First-principles data

GGA-PBEsol run on TaW₂BC (Pmc2₁) (remark: without LO-TO splitting) finished: ω_max(Γ) = 597 1/cm
DFT-LDA run on Ca₄ZnTe₄S (Immm) finished: m_e* = 0.96 m0
GGA-PBEsol run on NbGa₂O₄ (Imma) finished: near-Fermi-level density of states (DOS, window half-width ≈ 0.4 eV) = 0.499 states/eV per atom
r²SCAN run on CdSbO2Cl (C2/m) (remark: doubtful: the cell is unstable against strain in DFT) finished: incompressibility = 35 GPa
DFT-LDA run on naphthalene (C₁₀H₈) (remark: doubtful) finished: hole effective mass (harmonic mean over directions) = 2.961 m0
PET-OMAD-S+D3(BJ) (machine-learned potential) run on Hf₂SnSSe₅ (P3m1), +1% biaxial strain in the (0001) plane finished: volume = 23.0 Å³/atom
r2SCAN+D3(BJ) run on S₈O (Pca2₁), at 6 GPa finished: longest S bond length in the first coordination shell = 2.187 Å, relative volume variation = -20.80 %
rSCAN run on gamma-ZrH (P4₂/mmc), +0.8% biaxial strain in the (001) plane (remark: doubtful) finished: near-Fermi-level density of states (DOS, window half-width ≈ 0.2 eV) = 0.444 states/eV per atom, Fermi-surface average of v_F = 3.462 10⁵ m/s